DFT results

Task: estimate the r²SCAN result for the point defect Zn_Al in trigonal titanium aluminum nitride (Ti₆Al₂N) (space group #164) (1 in 6).
Answer: unit-cell parameter a 5.770 Å, cell parameter along the c axis 4.696 Å, average nearest-neighbor distance at the 12-coordinate dopant site 2.881 Å and change in average atomic volume -0.413 %

Task: estimate the r2SCAN+SOC result for the point defect Fᵢ (q = 0) in tetragonal rubidium potassium palladium fluoride (Rb₂KPdF₆) (space group #87) (30-atom cell, from the pure elements).
Answer: ΔE_f -1.29 eV